Simulation summary

When the band of the bend of OH bonded to Si (2 modes per cell) at the reacting site after the step O-H* + Si(nPr)Cl3 → O-Si(nPr)Cl2* + HCl on SiO₂(101) (α-cristobalite, 4.9 single silanols/nm²) (slab model with a cell area of 1.6 nm²) is calculated with GGA-PBEsol (remark: not checked against measurements; the product may have lower forms; less sure, as it couples to atoms that were held; rough, from few k-points), the total in-plane IR intensity per cell (both components added) is 230 km/mol.